First-principles data

According to DD-PBE0 on HSE06 geometries, a complex of a vacant O site and a vacant Zn site in zinc oxide (charge +2, spin 1, about Cs symmetry, nucleus: Zn with 4 O at 1.94 to 2.01 Å, 2.01 Å from the atom with the most spin, mean of 2 alike, the lower in isotropic coupling's size of 2 such) (remark: the isotropic part lacks core polarization) has an isotropic ⁶⁷Zn hyperfine coupling a of -9.42 MHz and an axial ⁶⁷Zn hyperfine coupling b (A∥ = a + 2b) of -0.97 MHz. According to PBEsol on HSE06 geometries, a vacancy of Zn in InGaZnO4 (P2/m) (Ga and Zn ordered in rows, charge +1, spin 1/2, about C1 symmetry, nucleus: Zn with 5 O at 1.95 to 2.21 Å, 2.87 Å from the atom with the most spin) (remark: the state is in doubt; the isotropic part lacks core polarization) has an isotropic ⁶⁷Zn hyperfine coupling a of 0.41 MHz and an axial ⁶⁷Zn hyperfine coupling b (A∥ = a + 2b) of 1.85 MHz.